Formula  Case  Functional  Remark  Energy relative to AcB CaB stacking [meV per unit cell]  Interlayer spacing between the facing atomic planes [Å]
bilayer of SnSSe (S-Sn-Se from the bottom) on SnSSe (Se-Sn-S from the bottom) midway between AcB CaB and AcB AbC stacking  stacking listed bottom to top, anions in uppercase  r2SCAN+rVV10  not checked against measurements  19.09  3.156
bilayer of HfSSe (S-Hf-Se from the bottom) on HfSSe (Se-Hf-S from the bottom) in AcB BcA stacking  stacking listed bottom to top, anions in uppercase  rev-vdW-DF2  not checked against measurements; sensitive to the choice of valence shells  60.46  3.493